| Compound | Space group | Case | Functional | Remark | Result |
|---|---|---|---|---|---|
| ZrAuGa | P-6m2 | (11-20) surface, 8.7 Å film | DFT-HSE06 | - | DOS within ~0.2 eV of EF 0.414 states/eV per atom |
| Lu2BiO2 | I4/mmm, no. 139 | (1 0 1) slab, 10.9 Å film | rMS-RPBEl | doubtful | DOS within ~0.2 eV of EF 0.079 states/eV per atom |
| HfTiCu | I4mm, no. 107 | (1 1 0) slab, 8.6 Å film | DFT-HSE06 | - | DOS within ~0.2 eV of EF 0.864 states/eV per atom |
| silicon telluride | P-31m, no. 162 | 2D sheet, 2 layers | r²SCAN+rVV10 | - | DOS within ~0.2 eV of EF 0.361 states/eV per atom |
| SrAu2Zn2 | I4/mmm, no. 139 | (1 0 0) slab, 4.2 Å film | r²SCAN+D3(BJ) | - | DOS within ~0.2 eV of EF 0.394 states/eV per atom |
| YPtAu2 | I4/mmm, no. 139 | (1 0 0) slab, 8.1 Å film | SOGGA | - | DOS within ~0.2 eV of EF 0.527 states/eV per atom |
| Hf5C4N | I4/m, no. 87 | (1 1 0) slab, 10.3 Å film | DFT-HSE06 | - | DOS within ~0.2 eV of EF 0.122 states/eV per atom |
| Ti4SnC2Se | P-6m2, no. 187 | (11-20) slab, 6.4 Å film | DFT-r2SCAN | - | DOS within ~0.2 eV of EF 0.616 states/eV per atom |
| Ag2SbTe2Se | Cmc21, no. 36 | (0 1 0) slab, 10.8 Å film | DFT-HSE06 | - | DOS within ~0.2 eV of EF 0.205 states/eV per atom |
| HfNi8 | I4/mmm, no. 139 | - | MS1 | - | DOS within ~0.2 eV of EF 0.827 states/eV per atom; degree of spin polarisation around EF -65.09 %; maximum local spin moment 0.531 Bohr magnetons |
| TiRh2Sn | I4/mmm, no. 139 | - | OFR2 | - | DOS within ~0.2 eV of EF 0.549 states/eV per atom; average Fermi velocity 2.423 10⁵ m/s |
| Mg2Sc2Ir4B | I4/mmm, no. 139 | (1 0 1) slab, 18.7 Å film | DFT-r2SCAN | - | DOS within ~0.2 eV of EF 0.231 states/eV per atom |
| HfSbTe | Immm | (100) surface, 7.7 Å film | DFT-r2SCAN | - | DOS within ~0.2 eV of EF 0.430 states/eV per atom |
| HfZrCoNi | Amm2, no. 38 | - | DFT-PBEsol | - | DOS within ~0.2 eV of EF 0.790 states/eV per atom; average Fermi velocity 3.054 10⁵ m/s; Hill-averaged shear modulus GH 38.82 GPa; aggregate Young's modulus Y (VRH) 107.8 GPa; Poisson's ratio (Hill) 0.389; aggregate compressional wave velocity VP 4.561 km/s |
| LaTaSi3 | - | slab cut parallel to the (11-20) plane, about 9 Å thick (on the ordered crystal's own axes), with Sn for the outermost Si | DFT-HSE06 | - | DOS within ~0.2 eV of EF 0.417 states/eV per atom |
| MoReS3Te | Pm, no. 6 | 2D sheet, 2 layers | vdW-DF2 | doubtful: the cells may differ in a second way, such as a distortion that only some of them made, so their differences needn't come from the stated change | DOS within ~0.2 eV of EF 0.618 states/eV per atom |